compound; symmetry; functional; lattice parameter along the a axis [Å]; length of lattice vector c [Å]; crystallographic density Dx [g/cc]; average nearest-neighbor distance [Å]; shortest bond length from Si to its first coordination sphere [Å]; largest Si–ligand distance in the first coordination shell [Å]; experiment
27H-SiC; P3m1; HSE06; 3.073; 67.86; 3.238; 1.882; 1.881; 1.890; "a = 3.079, c = 67.996 Å (27H); SiC (hexagonal, P63mc): density = 3.21 g/cm³ (293 K)"